{"compound": "NiZrF6", "space_group": "#225", "system": "In_Ni defect, 1 of 4 replaced", "method": "r2SCAN+rVV10", "remark": "doubtful: the moment doesn't fit the electron count, so bands are partly filled on this k-mesh", "total spin moment ms of the cell [μ_B]": 5.3, "maximum spin magnetic moment on a single atom [μ_B]": 1.556}
{"compound": "Li2PdO2", "space_group": "#71", "system": "N_O defect, 4.17% N-doped", "method": "r2SCAN+D3(BJ)-ATM", "total spin moment ms of the cell [μ_B]": 1, "maximum spin magnetic moment on a single atom [μ_B]": 0.437}
{"compound": "KNbO3", "space_group": "P4mm", "system": "neutral O vacancy (next to 1 Nb), 30-atom cell", "method": "DFT (PBEsol)", "remark": "doubtful: the moment doesn't fit the electron count, so bands are partly filled on this k-mesh", "total spin moment ms of the cell [μ_B]": 0.504, "maximum spin magnetic moment on a single atom [μ_B]": 0.040}
{"compound": "H2Mg2SiO5", "space_group": "#8", "system": "V_H⁰ defect (site 1 of 2), 40-atom supercell", "method": "hybrid DFT (HSE06)", "total spin moment ms of the cell [μ_B]": 1}